DFT results

[r²SCAN] SrCuAg (P-6m2): optical absorption per unit volume of a small spherical particle in water between 400 and 700 nm = 28 μm²/μm³, optical absorption per unit volume of a small spherical particle in water between 700 and 1350 nm = 9.4 μm²/μm³
[r²SCAN] ZrTi3 (Pmmn): optical absorption per unit volume of a small spherical particle in water between 400 and 700 nm = 12 μm²/μm³, optical absorption per unit volume of a small spherical particle in water between 700 and 1350 nm = 3.7 μm²/μm³
[r²SCAN] hexagonal LaNiPt (P-6m2): optical absorption per unit volume of a small spherical particle in water between 400 and 700 nm = 12 μm²/μm³, optical absorption per unit volume of a small spherical particle in water between 700 and 1350 nm = 4.2 μm²/μm³
[r²SCAN] tetragonal Ba2AgZn3Sn4 (P-4m2): optical absorption per unit volume of a small spherical particle in water between 400 and 700 nm = 14 μm²/μm³, optical absorption per unit volume of a small spherical particle in water between 700 and 1350 nm = 7.5 μm²/μm³
[r²SCAN] LaYAg (Cmcm): optical absorption per unit volume of a small spherical particle in water between 400 and 700 nm = 23 μm²/μm³, optical absorption per unit volume of a small spherical particle in water between 700 and 1350 nm = 6.1 μm²/μm³
[r²SCAN] tetragonal Ca2MgAg3Zn4 (P-4m2): optical absorption per unit volume of a small spherical particle in water between 400 and 700 nm = 27 μm²/μm³, optical absorption per unit volume of a small spherical particle in water between 700 and 1350 nm = 2.2 μm²/μm³
[r²SCAN] trigonal Nb10Ge6S (P-31m): optical absorption per unit volume of a small spherical particle in water between 400 and 700 nm = 14 μm²/μm³, optical absorption per unit volume of a small spherical particle in water between 700 and 1350 nm = 4.1 μm²/μm³
[r²SCAN] orthorhombic MgGaSb (Pnma): optical absorption per unit volume of a small spherical particle in water between 400 and 700 nm = 7.1 μm²/μm³, optical absorption per unit volume of a small spherical particle in water between 700 and 1350 nm = 1.2 μm²/μm³
[r²SCAN] rhombohedral Pt2Sn5 (R-3m): optical absorption per unit volume of a small spherical particle in water between 400 and 700 nm = 11 μm²/μm³, optical absorption per unit volume of a small spherical particle in water between 700 and 1350 nm = 3.7 μm²/μm³
[r²SCAN] orthorhombic CaPdAg2 (Cmcm): optical absorption per unit volume of a small spherical particle in water between 400 and 700 nm = 29 μm²/μm³, optical absorption per unit volume of a small spherical particle in water between 700 and 1350 nm = 5.5 μm²/μm³
[r²SCAN] tetragonal TaNb2Sn (P4/mmm): optical absorption per unit volume of a small spherical particle in water between 400 and 700 nm = 11 μm²/μm³, optical absorption per unit volume of a small spherical particle in water between 700 and 1350 nm = 3.8 μm²/μm³
[r²SCAN] ScNb2Si2 (P4/mbm): optical absorption per unit volume of a small spherical particle in water between 400 and 700 nm = 11 μm²/μm³, optical absorption per unit volume of a small spherical particle in water between 700 and 1350 nm = 4.6 μm²/μm³
[r²SCAN] trigonal Eu3Cu2Zn2P4 (P-3m1): optical absorption per unit volume of a small spherical particle in water between 400 and 700 nm = 8.4 μm²/μm³, optical absorption per unit volume of a small spherical particle in water between 700 and 1350 nm = 3.4 μm²/μm³
[r²SCAN] SrNbO3 (I4/mcm): optical absorption per unit volume of a small spherical particle in water between 400 and 700 nm = 12 μm²/μm³, optical absorption per unit volume of a small spherical particle in water between 700 and 1350 nm = 50 μm²/μm³
[r²SCAN] ZnSn2 (Fm-3m): optical absorption per unit volume of a small spherical particle in water between 400 and 700 nm = 16 μm²/μm³, optical absorption per unit volume of a small spherical particle in water between 700 and 1350 nm = 0.96 μm²/μm³
[r²SCAN] LaPt2In2 (I4/mmm): optical absorption per unit volume of a small spherical particle in water between 400 and 700 nm = 20 μm²/μm³, optical absorption per unit volume of a small spherical particle in water between 700 and 1350 nm = 6.9 μm²/μm³